First-principles data

Within LAK, ordered Mg$_{0.5}$Cd$_{0.25}$Hg$_{0.25}$S$_{0.25}$Se$_{0.75}$ (space group No. 38) is found to have an enthalpy of formation of -0.96 eV atom⁻¹.
Within GW (G0W0 from HSE06), RbMgAgTe$_{2}$ (space group No. 119) (ε_[001] = +0.5%, uniaxial) is found to have a calculated E$_{g}$ of 2.82 eV.
CrIn$_{2}$SbO$_{8}$ (space group No. 65) (constrained to the MoIn$_{2}$SbO$_{8}$ lattice) was studied in r²SCAN, where its calculated E$_{g}$ equals 0.29 eV.
Within HSE, ordered TiGa$_{0.5}$Al$_{0.5}$ (space group No. 225) (constrained to the Sc$_{2}$GaAl lattice) is found to have a DOS near E$_{F}$ (about ±0.2 eV) of 0.695 states/eV per atom, a spin polarization around the Fermi energy of 53.53 % and a largest on-site spin moment of 0.869 μ_B.
Within vdW-DF-cx, TiZr$_{2}$S$_{3}$Se$_{3}$ (space group No. 156) (remark: doubtful: it includes the strain energy of another functional's geometry) is found to have an enthalpy of formation of -1.43 eV atom⁻¹.
cubic CdO$_{2}$ (space group No. 205) was studied in PBEsol+D3(BJ), where its highest Γ-point phonon frequency of the simulation cell equals 863.0 cm-1.
ordered Sn$_{0.5}$Ge$_{0.5}$Se$_{0.75}$Te$_{0.25}$ (space group No. 6) was studied in DSH+SOC, where its calculated E$_{g}$ equals 0.61 eV.
Ge$_{4}$S$_{7}$O (space group No. 1) was studied in SevenNet-0 (machine-learned potential), where its volume per atom equals 24.0 Å³ per atom.